Q: What does HISS give for orthorhombic LiKTe [Pnma]?
A: The computed E_gap is 3.71 eV.

Task: estimate the evGW0@r2SCAN result for Mg3HgS3Te [Pmm2].
Answer: computed E_gap 2.08 eV

Task: estimate the hybrid DFT (HSE06) result for tetragonal Sn3HfO8 [P-4m2] (-1.5% uniaxial strain along [001], other dimensions held).
Answer: computed E_gap 4.11 eV

Task: estimate the GAM result for trigonal ZrTaC [P31m] (on the lattice of TaNbC).
Answer: computed E_gap 0.00 eV

Q: What does MS2 give for AgTl2AlF6 [Fm-3m]?
A: The computed E_gap is 3.18 eV.

Task: estimate the MVS result for triclinic InMnAgTe3 [P1].
Answer: computed E_gap 1.47 eV

Task: estimate the hybrid DFT (HSE06) result for scheelite-type calcium selenate.
Answer: computed E_gap 5.63 eV

Task: estimate the hybrid DFT (HSE06) result for cubic InLaF6 [Fm-3m] (+1% biaxial strain in the (001) plane).
Answer: computed E_gap 8.08 eV

Task: estimate the PBEsol+D3(BJ) result for LiInAs [P-3m1].
Answer: computed E_gap 0.00 eV

Q: What does hybrid DFT (HSE06) give for Rb2PdH6 [Fm-3m]?
A: The computed E_gap is 4.50 eV.

Task: estimate the hybrid DFT (HSE06) result for trigonal HgCdBeSe3 [P3m1] (on the lattice of BeCdHgS3).
Answer: computed E_gap 1.55 eV

Q: What does hybrid DFT (HSE06) give for orthorhombic In4Sr3 [Immm]?
A: The computed E_gap is 0.00 eV.